First-principles data

With DFT (LDA), we obtain for a bilayer of GaSe-type GaInSe2 (Se-Ga-In-Se from the bottom) on SnSe2 sliding from AbC AccA to AbC BaaB stacking (stacking sequence read from the bottom up, capital letters denote anions, lattice-matched by strain) (remark: not checked against measurements) a peak interlayer shear stress (out of AbC AccA stacking) of 361 MPa.